{"compound": "gaseous MgF⁺", "system": "singlet, cation of: magnesium monofluoride", "method": "ωB97X-D3(BJ)", "distance between the magnesium and fluorine atoms [Å]": 1.706}
{"compound": "gaseous MgF(NH2)", "system": "name: amidofluoromagnesium", "method": "ωB97X-D3(BJ)", "distance between the magnesium and fluorine atoms [Å]": 1.763, "distance between the magnesium and nitrogen atoms [Å]": 1.880, "θ(F–Mg–N) [deg]": 180}